Simulation summary

formula & space group & method & plasma energy [eV] & v$_F$,rms [×10⁵ m/s] & product of resistivity and mean free path [×10⁻¹⁶ Ω m²] & minimum plasma frequency [eV] & Drude plasma energy (maximum over directions) [eV] & resistivity–mean free path product along the best axis [×10⁻¹⁶ Ω m²] \\
\hline
TaHfSi & I4/mmm, no. 139 & DFT-r2SCAN & 4.38 & 5.79 & 16.2 & 3.73 & 4.67 & 15.0 \\
Ga$_4$Ir$_3$RuLa$_2$ & P$\bar{4}$m2, no. 115 & DFT-r2SCAN & 3.29 & 3.88 & 18.6 & 2.58 & 3.60 & 15.6 \\
Sn$_2$CuNiY & I$\bar{4}$m2, no. 119 & DFT-r2SCAN & 5.22 & 7.35 & 13.7 & 4.68 & 6.15 & 10.1 \\
Fe5ZnAl6 & Cmmm & DFT-r2SCAN & 2.46 & 2.96 & 25.6 & 2.24 & 2.61 & 21.9 \\
Mn$_2$K$_3$Br$_8$ & R$\bar{3}$m, no. 166 & r2SCAN+U+rVV10 & 1.10 & 1.51 & 71.3 & 0.13 & 1.34 & 47.9 \\
SrY3Zn4 & P4/mmm & DFT-r2SCAN & 3.92 & 4.36 & 14.9 & 3.49 & 4.12 & 13.5 \\
Re$_2$Sr$_3$O$_9$ & R$\bar{3}$m, no. 166 & DFT-r2SCAN & 2.39 & 2.92 & 25.6 & 0.84 & 2.87 & 17.9 \\
Ca2Pd5Zn12 & R-3m & DFT-r2SCAN & 4.45 & 5.75 & 15.2 & 4.05 & 5.16 & 11.8 \\